Calculated properties

α-cristobalite SiO2(101) with 4.9 single silanols per nm², then modified (added HCl: 3.7 per nm²), recoil ejection of HCl from the surface, kick along the outward normal to the group HCl as a whole, which has no covalent bonds to the surface and whose Cl is outermost, 1.63 nm² cell at 0 K, one trajectory after a recoil of 0.7592 eV; r2SCAN molecular dynamics; m(HCl) within the atomic spheres at t = 26.8 fs: 0.00 μB; m(HCl) within the atomic spheres at t = 55.3 fs: 0.00 μB; m(HCl) within the atomic spheres at t = 86.8 fs: 0.00 μB; m(HCl) within the atomic spheres at t = 124.3 fs: 0.00 μB; m(HCl) within the atomic spheres at t = 169.3 fs: 0.00 μB; m(HCl) within the atomic spheres at t = 221.8 fs: 0.00 μB